First-principles data

gas-phase reaction V(O)Et3 → V(O)Et2 + Et / a collision-limit estimate on r²SCAN-D4//PBE0-D3(BJ) (remark: not checked against measurements) / upper-limit estimate of log10(k_∞ / s⁻¹) at T = 200 °C -3.5 / upper-limit estimate of log10(k_∞ / s⁻¹) at T = 300 °C 0.4 / upper-limit estimate of log10(k_∞ / s⁻¹) at T = 400 °C 3.1
gas-phase reaction ZnEt → Zn + Et / a collision-limit estimate on ωB97M(2)//PBE0-D3(BJ) (remark: not checked against measurements) / upper-limit estimate of log10(k_∞ / s⁻¹) at T = 200 °C 10.4 / upper-limit estimate of log10(k_∞ / s⁻¹) at T = 300 °C 11.4 / upper-limit estimate of log10(k_∞ / s⁻¹) at T = 400 °C 12.0